{"formula": "SrHfN2", "sg": "R-3m, #166", "case": "at the lattice parameters of CaHfN2", "xc": "TASK", "calculated smallest direct gap [eV]": 1.503}
{"formula": "YSc2InN4", "sg": "Cmmm, #65", "case": "+1% (001) biaxial strain", "xc": "sX-LDA", "calculated smallest direct gap [eV]": 1.606, "elastic strain energy [meV/atom]": 3.175, "mean in-plane stress (negative in compression) [GPa]": 4.481}